{"formula": "In2TeSe", "sg": "P3m1", "case": "P3m1 ordered phase, 17% dissimilar pairs", "xc": "PET-MAD-S 1.6+D3(BJ) (machine-learned potential)", "B_0 [GPa]": 27}
{"formula": "Co2AlInO8", "sg": "P-1", "xc": "PET-OMat-S (machine-learned potential)", "B_0 [GPa]": 165}
{"formula": "BeSnPBi", "sg": "Cc", "xc": "DFT-r2SCAN", "B_0 [GPa]": 59}
{"formula": "BaIr2Ga5", "sg": "Immm", "case": "fixed BaNi2Ga5 cell", "xc": "DFT-PBEsol", "B_0 [GPa]": 118}
{"formula": "ZrTiMn2Cu8Ga4", "sg": "I4/mmm", "xc": "PET-OMat-S (machine-learned potential)", "B_0 [GPa]": 122}
{"formula": "IrCo", "sg": "Pm-3m", "case": "fixed IrAl cell", "xc": "DFT-HSE06", "B_0 [GPa]": 259}
{"formula": "TiAs4", "sg": "Cmmm", "xc": "r²SCAN+D3(BJ)", "B_0 [GPa]": 88}
{"formula": "NbRu", "sg": "Pm-3m", "case": "fixed VRu cell", "xc": "PET-OMat-S (machine-learned potential)", "B_0 [GPa]": 465}
{"formula": "Nb3Ta2Mo4", "sg": "P-3m1", "xc": "DFT-PBEsol", "B_0 [GPa]": 232}
{"formula": "LiFeS2", "sg": "I-42d", "xc": "PET-OMat-S (machine-learned potential)", "B_0 [GPa]": 47}
{"formula": "Mg3SeTe2", "sg": "I-4m2", "xc": "PET-MAD-S 1.6 (machine-learned potential)", "B_0 [GPa]": 39}
{"formula": "ZnBr3", "sg": "C2", "xc": "vdW-DF2", "remark": "doubtful: it relaxed to a cell whose proportions differ from the given one's by over 8%", "B_0 [GPa]": 12}
{"formula": "GaBSi4As2", "sg": "I-4", "xc": "PET-MAD-S 1.6 (machine-learned potential)", "B_0 [GPa]": 88}
{"formula": "CrAlF6", "sg": "R-3", "xc": "DFT-PBEsol", "B_0 [GPa]": 39}
{"formula": "CrMnAs2", "sg": "Pmn21", "xc": "MACE-MPA-0 (machine-learned potential)", "B_0 [GPa]": 63}
{"formula": "KLaI4", "sg": "P4/mmm", "xc": "BEEF-vdW", "B_0 [GPa]": 18}